DFT results

Task: estimate the r²SCAN ΔSCF on r²SCAN+rVV10 geometries result for a C atom (bonded to 2 H and 2 C) of intact adsorbed (2,4-dimethylpentadienyl)(ethylcyclopentadienyl)ruthenium on hydroxylated monoclinic HfO2(-111), with 2.3 terminal OH and 2.3 bridging OH per nm² (coverage 0.76 per nm²) (remark: not checked against measurements).
Answer: core-level C 1s binding-energy shift (relative to C bonded to 2 H and 2 C in gaseous Ru(EtCp)(dmpd)) -0.37 eV, initial-state part of the C 1s shift (relative to C bonded to 2 H and 2 C in gaseous Ru(EtCp)(dmpd)) 0.59 eV and final-state (screening) part of the C 1s shift (relative to C bonded to 2 H and 2 C in gaseous Ru(EtCp)(dmpd)) -0.96 eV

Task: estimate the RPBE ΔSCF on r²SCAN+rVV10 geometries result for a C atom (in C6H8Ru; bonded to H, 2 C and Ru; one of 4 alike) of reacted (benzene)(1,3-cyclohexadiene)ruthenium (split into C6H8Ru (on Mo and O) and C6H6 (with no bond to the surface)) on Mo(110) with one threefold-site O atom per two top-layer Mo atoms (2×1 periodicity) (surface concentration Γ = 0.89 nm⁻²) (remark: not checked against measurements; other products may be lower).
Answer: core-level C 1s binding-energy shift (relative to C bonded to H, 2 C and Ru in gaseous Ru(C6H6)(chd), 1.42, 1.43 and 2.13 Å from its heavy neighbours, after adding the adsorbate-free surface's work function) -0.47 eV

Task: estimate the r²SCAN ΔSCF on r²SCAN+rVV10 geometries result for a C atom (in C8H19HfN2; bonded to 2 H, N and C; one of 3 alike) of the adsorbed product of the step O-Hf(NEt2)3* → O-Hf(NEt2)(NEtCHMe)* + HNEt2 (earlier: Hf(NEt2)4 binds at O-H and loses NEt2 as HNEt2) on α-cristobalite SiO2(101) surface with 4.9 single silanol groups per nm² (surface concentration Γ = 0.61 nm⁻²) (remark: not checked against measurements; the product may have lower forms).
Answer: core-level C 1s binding-energy shift (relative to C bonded to 2 H, N and C in gaseous Hf(NEt2)4) 0.00 eV, initial-state part of the C 1s shift (relative to C bonded to 2 H, N and C in gaseous Hf(NEt2)4) 0.36 eV and final-state (screening) part of the C 1s shift (relative to C bonded to 2 H, N and C in gaseous Hf(NEt2)4) -0.36 eV

Q: What does r²SCAN ΔSCF on r²SCAN+rVV10 geometries give for a C atom (in C4H9S; bonded to 3 H and C) of reacted BuSH (split into C4H9S (on Ru) and H (on Ru)) on RuAl(110) (clean surface) (surface concentration Γ = 1.00 nm⁻²) (remark: not checked against measurements; other products may be lower)?
A: The core-level C 1s binding-energy shift (relative to C bonded to 3 H and C in gaseous BuSH, after adding the adsorbate-free surface's work function) is -1.24 eV, the initial-state part of the C 1s shift (relative to C bonded to 3 H and C in gaseous BuSH, after adding the adsorbate-free surface's work function) is 0.67 eV and the final-state (screening) part of the C 1s shift (relative to C bonded to 3 H and C in gaseous BuSH, after adding the adsorbate-free surface's work function) is -1.91 eV.

Q: What does PBEsol ΔSCF on r²SCAN+rVV10 geometries give for a C atom (bonded to O and Ru; one of 2 alike) of intact adsorbed tricarbonyl(1,3-cyclohexadiene)ruthenium on bare TiN(100) (coverage 0.86 per nm²) (remark: not checked against measurements)?
A: The core-level C 1s binding-energy shift (relative to C bonded to O and Ru in gaseous Ru(chd)(CO)3, after adding the adsorbate-free surface's work function) is -3.81 eV.

Task: estimate the RPBE ΔSCF on r²SCAN+rVV10 geometries result for a C atom (in C9H15Pt; bonded to 2 H and C, and to 2 Ru of the surface) of the adsorbed product of the step Pt(MeCp)Me3 → C9H15Pt* + H* (Pt(MeCp)Me3 dissociates at a C-H bond of the ring's methyl) on Ru(0001), with a quarter layer of O in hcp hollows (2×2) (coverage 0.99 per nm²) (remark: not checked against measurements; the product may have lower forms).
Answer: core-level C 1s binding-energy shift (relative to C bonded to 3 H and C in gaseous Pt(MeCp)Me3, after adding the adsorbate-free surface's work function) -1.73 eV

Q: What does PBEsol ΔSCF on r²SCAN+rVV10 geometries give for a C atom (bonded to 2 O and C, and to Si of the surface) of intact adsorbed EtCOOH on clean Si(100)-p(2×2) surface with asymmetric dimers (surface concentration Γ = 0.85 nm⁻²) (remark: not checked against measurements)?
A: The core-level C 1s binding-energy shift (relative to C bonded to 2 O and C in gaseous EtCOOH) is -3.22 eV.

Task: estimate the HSE06 ΔSCF on r²SCAN+rVV10 geometries result for a C atom (bonded to 3 H and Si; one of 3 alike) of intact adsorbed SiMe3Cl on amorphous Al2O3 with 7.2 F atoms/nm² (surface concentration Γ = 0.90 nm⁻²) (remark: not checked against measurements; one small patch, and a learned potential made the glass; the surface is metastable, as it has a lower form).
Answer: C 1s BE shift referenced to C attached to 3 H and one Si in chlorotrimethylsilane vapor 0.19 eV

Q: What does r²SCAN ΔSCF on r²SCAN+rVV10 geometries give for a C atom (in C2H5Zn; bonded to 2 H, C and Zn) of reacted ZnEt2 (split into C2H5Zn (on O) and C2H5 (on In)) on bare, unpassivated amorphous InGaZnO4 (surface concentration Γ = 0.86 nm⁻²) (remark: not checked against measurements; one small patch, and a learned potential made the glass; other products may be lower)?
A: The core-level C 1s binding-energy shift (relative to C bonded to 2 H, C and Zn in gaseous ZnEt2) is -0.62 eV, the initial-state part of the C 1s shift (relative to C bonded to 2 H, C and Zn in gaseous ZnEt2) is 0.76 eV and the final-state (screening) part of the C 1s shift (relative to C bonded to 2 H, C and Zn in gaseous ZnEt2) is -1.38 eV.

Q: What does RPBE ΔSCF on r²SCAN+rVV10 geometries give for a C atom (in C2H5; bonded to 2 H and C, and to 3 Co of the surface) of reacted GaEt3 (split into C4H10Ga (on Co) and C2H5 (on Co)) on adsorbate-free Co(0001) (surface concentration Γ = 1.19 nm⁻²) (remark: not checked against measurements; other products may be lower)?
A: The core-level C 1s binding-energy shift (relative to C bonded to 2 H, C and Ga in gaseous GaEt3, after adding the adsorbate-free surface's work function) is -0.63 eV.

Q: What does r²SCAN ΔSCF give for selenium at a substitutional site in carbon (C) (Fd-3m, cubic) (charge +2, atom: C with 3 C at 1.52 Å and 1 Se at 1.78 Å, 1.8 Å from the defect) (remark: such values missed their lab check)?
A: The C 1s core-level shift (CLS) referenced to the ideal bulk crystal is 2.61 eV, the initial-state contribution to the C 1s core-level shift relative to the perfect crystal is 2.79 eV and the final-state relaxation contribution to the C 1s BE shift from the perfect-lattice value is -0.18 eV.

Task: estimate the r²SCAN ΔSCF on r²SCAN+rVV10 geometries result for a C atom (in C9H15Pt; bonded to 3 H and Pt; 4.0 Å above the adsorbate-free surface's top heavy atom; one of 2 alike) of the adsorbed product of the step Pt(MeCp)Me3 → C9H15Pt* + H* (Pt(MeCp)Me3 dissociates at a C-H bond of the ring's methyl) on p(2×2)-O/Ir(111) (0.25 ML, fcc hollow) (surface concentration Γ = 0.98 nm⁻²) (remark: not checked against measurements; the product may have lower forms; a charge-transfer final state, so the main line may lie higher).
Answer: C 1s binding energy shift relative to C bonded to 3 H and Pt in gas-phase MeCpPtMe3, with the work function of the adsorbate-free surface added 0.31 eV and final-state (screening) part of the C 1s shift (relative to C bonded to 3 H and Pt in gaseous Pt(MeCp)Me3, after adding the adsorbate-free surface's work function) -1.53 eV

Q: What does r²SCAN ΔSCF on HSE06 geometries give for a C atom (bonded to 4 Si at 1.89 to 1.94 Å; 1.9 Å from the defect's centre; 1.3 Å into the 4H-SiC from the interface at the Si face (0001) of 4H-SiC) at a Si dangling bond (backed by three C) (charge 0; spin moment 1 μB; 0.8 Å into the 4H-SiC from the interface at the Si face (0001) of 4H-SiC) in a stack of 4H-SiC/SiO2 heterostructure formed on the polar faces (model no. 2) (remark: atoms' shifts narrowly missed their lab check; one small model of the interface; the mean of any spin-split line)?
A: The C 1s binding energy shift with respect to the average in the interior of defect-free 4H-SiC is 0.26 eV.

Q: What does PBEsol ΔSCF on r²SCAN geometries give for O on C's site next to a vacancy of C in 4H-SiC (P63mc) (4H polytype, charge +2, on the C site with 4 Si at 1.89 Å and the C site with 4 Si at 1.88 to 1.90 Å, atom: C with 4 Si at 1.85 to 1.92 Å, 3.0 Å from the defect) (remark: such values missed their lab check)?
A: The carbon 1s core-electron binding energy minus its value at the same site in the defect-free lattice is 1.02 eV and the C 1s core-level shift with respect to the site-averaged pristine bulk value is 1.00 eV.

Task: estimate the PBEsol ΔSCF on r²SCAN+rVV10 geometries result for a C atom (bonded to H and 2 C) of intact adsorbed acetylacetone (enol) on clean monoclinic ZrO2(-111) slab (surface concentration Γ = 0.75 nm⁻²) (remark: not checked against measurements; at best metastable, as a reacted form is lower).
Answer: C 1s CLS vs. gaseous acetylacetone (C site bonded to H and 2 C) -1.45 eV

Task: estimate the RPBE ΔSCF on r²SCAN+rVV10 geometries result for a C atom (bonded to H and 2 C, and to Ni of the surface; one of 2 alike) of intact adsorbed aniline on pristine (010) facet of Pnma NiSi (smallest lattice constant b) (surface concentration Γ = 0.89 nm⁻²) (remark: not checked against measurements; the thin slab distorts; the surface is metastable, as it has a lower form).
Answer: ΔBE(C 1s) vs. C bonded to H and 2 C in C6H5NH2(g) (heavy-neighbor distances 1.39 and 1.39 Å, adsorbate-free surface work function added) -0.64 eV